At the PET-OMat-S (machine-learned potential) level, TaW3Mo4 in Pmmm, orthorhombic (+1.5% (100) biaxial strain, out-of-plane dimension fixed) shows a lowest zone-center optical phonon frequency (negative if imaginary) of 93.82 cm⁻¹. At the DFT-PBEsol level, BaEu4Cd in P4/mmm, tetragonal (constrained to the BaEu4Y lattice) shows a lowest zone-center optical phonon frequency (negative if imaginary) of 32.08 cm⁻¹. At the PET-MAD-S 1.6 (machine-learned potential) level, BaSr3Co2Pd2N2 in Fmmm (+0.5% biaxial strain in the (010) plane) shows a lowest zone-center optical phonon frequency (negative if imaginary) of -44.33 cm⁻¹. At the DFT-r2SCAN level, Li2PbGeS4 in I-42m, tetragonal shows a lowest zone-center optical phonon frequency (negative if imaginary) of 12.69 cm⁻¹. According to DFT-r2SCAN, Mg3BeSe2Te2 in R3m has a lowest zone-center optical phonon frequency (negative if imaginary) of 37.77 cm⁻¹. According to DFT-HSE06, TiNbC in R3m has a lowest zone-center optical phonon frequency (negative if imaginary) of 218.5 cm⁻¹. At the MEAM (force field) level, Pt2Mo-type VNi2 (-0.8% isotropic strain within the (001) plane) (remark: doubtful: it relaxed to a cell whose proportions differ from the given one's by over 8%) shows a lowest zone-center optical phonon frequency (negative if imaginary) of 222.0 cm⁻¹. According to DFT-PBEsol, Rb2Cu2OSe in Amm2 has a lowest zone-center optical phonon frequency (negative if imaginary) of -27.18 cm⁻¹. At the PET-OMat-S (machine-learned potential) level, Pb2Ge2STe3 in R3m, rhombohedral (+1.2% isotropic strain within the (0001) plane) shows a lowest zone-center optical phonon frequency (negative if imaginary) of 18.41 cm⁻¹. At the DFT-r2SCAN level, AgCuCdSnSe4 in I-4 shows a lowest zone-center optical phonon frequency (negative if imaginary) of 35.05 cm⁻¹. At the vdW-DF2 level, NiAgAl2 in R3m, rhombohedral shows a lowest zone-center optical phonon frequency (negative if imaginary) of 61.74 cm⁻¹. According to rVV10, Hf2SnPtS8 in P3m1, trigonal has a lowest zone-center optical phonon frequency (negative if imaginary) of 17.21 cm⁻¹.